Calculated properties

Formula & Space group & Case & Functional & Result & lab value \\
\hline
Sc$_{2}$Ca$_{2}$O$_{5}$ & P4/mmm, no. 123 & - & HSE06 & calculated direct band gap 3.833 eV & - \\
TlLiCu2Br4 & I222 & - & HSE06 & calculated direct band gap 3.755 eV & - \\
vacancy-ordered double perovskite Cs$_{2}$GeCl$_{6}$ & Fm-3m, no. 225 & - & LDA (VWN) & calculated direct band gap 2.203 eV & - \\
CdSe & R3m, no. 160 & - & DSH & calculated direct band gap 1.721 eV & CdSe (P63mc): band gap 1.7 eV (bulk) \\
Bi$_{4}$Mg$_{5}$Ca & P-3m1, no. 164 & - & PBE0 & calculated direct band gap 1.191 eV & - \\
Rb2Ga2SeTe3 & C2 & - & HSE06 & calculated direct band gap 2.248 eV & - \\
Al$_{3}$YO$_{6}$ & R3, no. 146 & uniaxial strain ∥ [0001]: +1.5% & HSE06 & calculated direct band gap 7.030 eV; elastic strain energy 1.948 meV/atom; σ (uniaxial, tension positive) 4.361 GPa & - \\
CsGeSbI$_{6}$ & P312, no. 149 & P = 1 GPa & LDA & calculated direct band gap 1.900 eV & - \\